| formula | space group | functional | remark | excess enthalpy over a mechanical mixture of P4/mmm V2RhPt and P4/mmm Ti2RhPt [meV per atom] |
|---|---|---|---|---|
| TiVRhPt | Pmmm | LDA | doubtful: it includes the strain energy of another functional's geometry | 20.72 |